At the RPBE on rescaled r2SCAN geometries level, a free-standing 1.12 nm thick (10-10) film of MoP [P-6m2] (8-atomic-layer slab, asymmetric termination, ordered H adsorption on the P-terminated top side at a coverage of 9.7 × 10¹⁴ atoms/cm²) shows an electronic density of states D(EF) per atom of the conducting material of 0.583 states/(eV atom).
At the r2SCAN on PBEsol geometries level, randomly placed W atoms on Al sites in RuAl [Pm-3m] (2.8 per 100 lattice sites, or 6% of the Al sites) shows a g(EF), electronic density of states per atom at the Fermi level of 0.71 states/(eV atom).
According to GGA-PBEsol, a free-standing 2.94 nm thick (100) film of Pt [Fm-3m] (15 ML thick) has a g(EF), electronic density of states per atom at the Fermi level of 2.09 states/(eV atom).
According to LDA on PBEsol geometries, amorphous solid Hf2Si (quenched from the melt) (remark: not fully relaxed; a learned potential made the glass) has an electronic DOS N(εF) per atom of 0.75 states/(eV atom) and an energy above the I4/mcm crystal of 0.310 eV/atom.
According to PBEsol on rescaled r2SCAN geometries, a free-standing 0.58 nm diameter [100] nanowire of TiSi2 [Fddd] (a < b < c setting, 9 atoms per wire unit cell, composition Ti3Si6) (remark: partly reconstructed from the ideal cut) has a broadened density of states at the Fermi level (EF in the band gap) of 0.268 states/(eV atom).
According to GGA-PBEsol, randomly placed Si atoms on Ir sites in IrSi [Pnma] (3.0 per 100 lattice sites, or 6% of the Ir sites) (remark: a cell changed shape, which a film might not allow) has a g(EF), electronic density of states per atom at the Fermi level of 0.26 states/(eV atom).
At the PBEsol on rescaled r2SCAN geometries level, a free-standing 1.26 nm diameter [100] nanowire of WSi2 [I4/mmm] (wire stoichiometry W10Si20, 30 atoms in the 1D unit cell) shows a g(EF), electronic density of states per atom at the Fermi level of 0.488 states/(eV atom).
At the RPBE on rescaled r2SCAN geometries level, a free-standing 1.8 nm thick (112) film of TaAs [I41md] (asymmetric slab of 16 atomic layers, Ta-terminated top surface) (remark: functionals differ widely on its moments) shows a g(EF), electronic density of states per atom at the Fermi level of 0.498 states/(eV atom).
At the r2SCAN on rescaled PBEsol geometries level, a free-standing 0.8 nm thick (110) film of CoAl [Pm-3m] (4 atomic layers thick, top surface covered by an ordered oxygen overlayer at 8.9 atoms nm⁻²) shows an electronic density of states D(EF) per atom of the conducting material of 0.668 states/(eV atom).
At the LDA on PBEsol geometries level, antisite disorder in Al3Ta [I4/mmm] (D0_22 phase, LRO parameter η = 0.00, 1 = fully ordered, 0 = fully disordered) (remark: a cell changed shape, which a film might not allow) shows a g(EF), electronic density of states per atom at the Fermi level of 0.48 states/(eV atom) and a ΔE per atom with respect to the ideal crystal of 0.221 eV atom⁻¹.
At the LDA on PBEsol geometries level, antisite disorder in Mo3Si [Pm-3n] (long-range order parameter 0.50, where 1 is ordered and 0 random) shows a g(EF), electronic density of states per atom at the Fermi level of 0.64 states/(eV atom) and a ΔE per atom with respect to the ideal crystal of 0.240 eV atom⁻¹.
According to r²SCAN, a free-standing 0.61 nm thick (110) film of NiAl [Pm-3m] (3 atomic layers, with 8.6 O atoms/nm² adsorbed in an ordered layer on the top face) has an electronic density of states D(EF) per atom of the conducting material of 0.443 states/(eV atom).
According to r²SCAN, a free-standing 0.92 nm thick (111) film of CoSi2 [Fm-3m] (9 atomic layers, both faces Si-terminated and cut 0.77 Å above the next Co layer) has a g(EF), electronic density of states per atom at the Fermi level of 0.775 states/(eV atom).
At the r2SCAN on PBEsol geometries level, randomly placed Ti atoms on Ta sites in Ta2N [P-3m1] (c = 3.0/100 per lattice site, or 5% relative to Ta sites only) shows a g(EF), electronic density of states per atom at the Fermi level of 0.37 states/(eV atom).
At the r²SCAN level, a free-standing 0.94 nm thick (110) film of Nb [Im-3m] (4 atomic layers) shows a g(EF), electronic density of states per atom at the Fermi level of 1.30 states/(eV atom).
At the r²SCAN level, a free-standing 0.64 nm thick (110) film of IrAl [Pm-3m] (3 ML thick) shows a g(EF), electronic density of states per atom at the Fermi level of 0.515 states/(eV atom).